Calculated properties

At the r2SCAN+rVV10 shifted to the HSE06 gap level, PtPuBr6 in C2/m, monoclinic shows an absorption coefficient at 589 nm from direct transitions of 12 per μm.